First-principles data

Formula  Symmetry  Functional  Remark  E$_{mix}$ (ref. LaZn and LaHg, both Pm-3m) [meV/atom]
La$_2$ZnHg  Fm-3m  revPBE  doubtful: it includes the strain energy of another functional's geometry  6.726